Calculated properties

crystal, space group, theory, result
GdFe4B (gadolinium iron boride), P6/mmm, r2SCAN, volume 13.2 Å³ per atom
Mo2AsS2, P2_1/m, r2SCAN, energy of formation -0.67 eV per atom